BeZrTe (space group Cmcm) | r²SCAN+rVV10 | density ρ: 6.17 g/cm^3 | cohesive energy: 4.88 eV per atom | total density of states (TDOS) at E_F: 0.205 per eV per atom
CuMg6Ni11O18 (space group P1) | r²SCAN+U | density ρ: 5.73 g/cm^3 | ΔE vs. competing phases: 16 meV per atom
Li2MgSnSe4 (space group P21) | r²SCAN+rVV10 | density ρ: 3.85 g/cm^3 | ΔE vs. competing phases: 10 meV per atom | cohesive energy: 3.50 eV per atom [expt.: Li2MgSnSe4 (orthorhombic): density = 3.867 g/cm³ (calculated from X-ray cell)]
Zr3Rh2CuSn3 (space group Imm2) | r2SCAN | density ρ: 8.00 g/cm^3 | ΔE vs. competing phases: -36 meV per atom | cohesive energy: 5.36 eV per atom | total density of states (TDOS) at E_F: 0.77 per eV per atom
LiLa7Ta7IO32 (space group P1) | r²SCANh | density ρ: 7.37 g/cm^3 | ΔE vs. competing phases: 23 meV per atom
Cu6AuO8 (space group P2/m) | r2SCAN | density ρ: 6.73 g/cm^3 | ΔE vs. competing phases: 38 meV per atom | cohesive energy: 3.91 eV per atom | total density of states (TDOS) at E_F: 0.12 per eV per atom
WZnAl2 (space group I4/mmm) | r2SCAN | density ρ: 8.63 g/cm^3 | ΔE vs. competing phases: -17 meV per atom | cohesive energy: 4.31 eV per atom | total density of states (TDOS) at E_F: 0.07 per eV per atom
Cu5Au4Si (space group Cmmm) | r2SCAN | density ρ: 13.46 g/cm^3 | ΔE vs. competing phases: 28 meV per atom | cohesive energy: 3.81 eV per atom | total density of states (TDOS) at E_F: 0.28 per eV per atom
ScZrAs2 (space group R-3m) | r2SCAN | density ρ: 5.84 g/cm^3 | ΔE vs. competing phases: 14 meV per atom | cohesive energy: 5.32 eV per atom | total density of states (TDOS) at E_F: 0.43 per eV per atom
Ti3TaO3N (space group P4mm) | r2SCAN | density ρ: 6.86 g/cm^3 | ΔE vs. competing phases: 321 meV per atom | cohesive energy: 6.57 eV per atom | total density of states (TDOS) at E_F: 0.52 per eV per atom
Zr6Pd2Ag (space group I4/mmm) | r2SCAN | density ρ: 7.83 g/cm^3 | cohesive energy: 5.39 eV per atom | total density of states (TDOS) at E_F: 0.533 per eV per atom
Cu2NiSn3S8 (space group R-3m) | r²SCAN+rVV10 | density ρ: 4.89 g/cm^3 | ΔE vs. competing phases: -40 meV per atom | cohesive energy: 3.97 eV per atom [expt.: Cu2NiSn3S8 (cubic, Fd-3m): density = 4.85 g/cm³ (X-ray density)]
Li2Ti4N5 (space group P-3m1) | r2SCAN | density ρ: 3.90 g/cm^3 | ΔE vs. competing phases: 26 meV per atom | cohesive energy: 5.78 eV per atom | total density of states (TDOS) at E_F: 0.33 per eV per atom
Zr8Ru2N5 (space group P-3m1) | r2SCAN | density ρ: 7.63 g/cm^3 | ΔE vs. competing phases: 182 meV per atom | cohesive energy: 6.80 eV per atom | total density of states (TDOS) at E_F: 0.50 per eV per atom
NiS (space group Cmcm) | r2SCAN | density ρ: 5.34 g/cm^3 | ΔE vs. competing phases: 126 meV per atom | cohesive energy: 4.16 eV per atom | total density of states (TDOS) at E_F: 0.48 per eV per atom [expt.: NiS (millerite, R3m): density = 5.374 g/cm³ (at STP); NiS (phase not stated): cohesive energy = 189 kcal/mol]
Ti13Rh4Pt15N6 (space group Pm-3m) | PBEsol | density ρ: 13.49 g/cm^3 | total density of states (TDOS) at E_F: 0.67 per eV per atom